1. Co1 Ge2 Zr3 in Pnma, #62: OFR2 density of states within about 0.4 eV of the Fermi level 0.701 states/eV per atom
2. Nb3Rh in Pm-3n, Mo substituting for Nb, 1 in 24: DFT (PBEsol) density of states within about 0.4 eV of the Fermi level 0.937 states/eV per atom
3. Al4 Pt3 Rh1 in R3, #146, Pd-on-Pt substitution, 1 in 12: DFT (PBEsol) density of states within about 0.4 eV of the Fermi level 0.412 states/eV per atom
4. Al3 La2 Si1 Zn4 in C222, #21: r2SCAN meta-GGA density of states within about 0.4 eV of the Fermi level 0.262 states/eV per atom
5. C1 Ge10 Si5 in Pm, #6, P-on-Ge substitution (site 3 of 10), 1 in 20: GFN1-xTB (tight binding) density of states within about 0.4 eV of the Fermi level 0.165 states/eV per atom
6. Ca1 Ge2 P2 in R-3m, #166, Sb-on-Ge substitution, 1 in 14: rev-vdW-DF2 density of states within about 0.4 eV of the Fermi level 0.188 states/eV per atom
7. SrCu2O3 in Cmmm: DFT (PBEsol) density of states within about 0.4 eV of the Fermi level 0.300 states/eV per atom
8. Ge2 O6 Sn1 Zn1 in R3, #146: DFT-LDA density of states within about 0.4 eV of the Fermi level 0.126 states/eV per atom
9. N2 Se1 Ti2 in C2/m, #12: r2SCAN meta-GGA density of states within about 0.4 eV of the Fermi level 0.134 states/eV per atom
10. Au5 Pd2 W1 in Fmmm, #69: TM density of states within about 0.4 eV of the Fermi level 0.666 states/eV per atom
11. Ge1 Mn2 in I4/mmm, #139: OFR2 density of states within about 0.4 eV of the Fermi level 0.835 states/eV per atom, spin polarisation near the Fermi level 23.69 %, largest spin moment on one atom 2.884 μB
12. Ca1 Fe1 P2 Ru1 in I-4m2, #119, Te-on-P substitution, 1 in 10: v2-sregTM density of states within about 0.4 eV of the Fermi level 0.441 states/eV per atom